PBE run on Ru2GeSi [#4], neutral carbon interstitial (C_{i}), 32-atom simulation cell, with respect to the elemental phases finished: formation enthalpy = 3.43 eV
HSE06 run on (10-10)-oriented 2H-zinc(II) sulfide surface, 13.0 Å thin film finished: calculated lowest direct band-gap energy E_dir = 3.642 eV; vs expt.: bulk ZnS (2H, P63mc): band gap = 3.91 eV (2 K, gap at Gamma)
AM05 run on (110)-oriented CsCl-type LuAu surface, 15.0 Å thin film finished: D(E) averaged from about 0.2 eV below to about 0.2 eV above E_F = 0.615 states/eV per atom
PBE run on (110)-oriented YSc4N5 surface [#87], 5.1 Å thin film finished: valence band maximum below the vacuum level = 3.90 eV
SevenNet-0 (machine-learned potential) run on W2MoSi6 [#21] finished: E_form = -0.43 eV atom⁻¹
vdW-DF2 run on BiCrS2Br2 [#25] finished: total magnetic moment per atom = 0.50 μB per atom
r2SCAN run on (11-20)-oriented MgReN2 surface [#194], 4.3 Å thin film finished: mean nearest-neighbor separation = 1.893 Å, slab thickness between the outermost nuclei = 3.134 Å, shortest interatomic distance d_min = 1.812 Å
PBEsol run on (001)-oriented rock-salt cerium monotelluride surface, 6.2 Å thin film finished: D(E) averaged from about 0.2 eV below to about 0.2 eV above E_F = 3.868 states/eV per atom, spin polarisation near the Fermi level = 81.39 %, maximum atom-resolved spin moment = 0.992 μ_B
HSE06 run on Al2TeSe [R3m], sheet, 2 layers (remark: doubtful) finished: conduction band minimum below the vacuum level = 3.48 eV
PBE run on (100)-oriented platinum dialuminide surface [#140], 9.1 Å thin film (remark: doubtful) finished: D(E) averaged from about 0.2 eV below to about 0.2 eV above E_F = 0.440 states/eV per atom
PBE+D3(BJ) run on CuSnO2 [#99] finished: lattice parameter a = 3.859 Å, mass density = 5.885 g/cm³, mean nearest-neighbor separation = 2.035 Å
PBE run on (110)-oriented zinc-blende SnGe surface, 6.5 Å slab, dangling bonds saturated with H finished: valence band maximum below the vacuum level = 4.73 eV